Q: What does scalar-relativistic r2SCAN give for the titanium–lanthanum neutral-atom pair in isolation (zero of energy at infinitely separated atoms, lowest electronic state obtained) (remark: not checked against measurements; r2SCAN's free Ti atom has a configuration that isn't the lowest in CCSD(T); r2SCAN's free La atom has a configuration that isn't the lowest in CCSD(T))?
A: The interaction energy (1.6 Å apart) is 10.05 eV, the interaction energy (1.8 Å apart) is 2.174 eV, the interaction energy (2 Å apart) is -0.769 eV and the interaction energy (2.2 Å apart) is -1.703 eV.

Q: What does scalar-relativistic MP2 give for the nitrogen–sodium neutral-atom pair in isolation (zero of energy at infinitely separated atoms, lowest electronic state obtained) (remark: not checked against measurements)?
A: The interaction energy (1.3 Å apart) is 6.951 eV, the interaction energy (1.4 Å apart) is 4.857 eV, the interaction energy (1.5 Å apart) is 2.774 eV, the interaction energy (1.6 Å apart) is 1.408 eV and the interaction energy (1.8 Å apart) is 0.026 eV.